Computed values

Crystal, Case, Functional, Length of the new N-H bond in the product [Å]
β-Si3N4(0001) with 6.0 NH2 and 6.0 NH per nm², "etch step (*N)Si(OH)3 + H2O(g) + H2O(g) → *NH + H2O(g) + Si(OH)4(g) (H2O breaking the last Si-N back bond, with a second H2O as the proton's relay; once the site has reacted with 2 H2O), 1.50 nm² cell", r2SCAN+rVV10, 1.01